First-principles data

We ran HSE06 on Zn on Ga's site next to interstitial F in wurtzite GaN (space group P63mc) (remark: Zn_Ga–F_i(+1) can rearrange into a lower defect; Zn_Ga–F_i can rearrange into a lower defect) and found that its E(+/0) - E_VBM is 0.03 eV and its E_CBM - E(+/0) is 3.17 eV.

We ran r2SCAN with HSE06 band edges on Co on Hf's site in CaHfTi2O7 (space group P-1) (site 2i at 0.5 0.76 0.97) (remark: further charges may be stable) and found that its E(-/2-) - E_VBM is 2.18 eV and its E_CBM - E(-/2-) is 2.46 eV.